Computed values

A Zn atom (bonded to 4 O; 3.98 Å from the defect) at an O vacancy (charge 0; the missing O was bonded to 1 In, 1 Ga and 1 Zn; nearest metals In at 1.6 Å, Ga at 1.7 Å, Zn at 1.8 Å, In at 3.7 Å and Zn at 4.0 Å) in a-InGaZnO<sub>4</sub> at a low density of 4.75 g/cm³ was studied in r2SCAN (remark: such values missed their lab check; a learned potential made the glass), where its QCC C_Q for Zn-67 equals 15.4 MHz and its electric field gradient asymmetry parameter equals 0.89.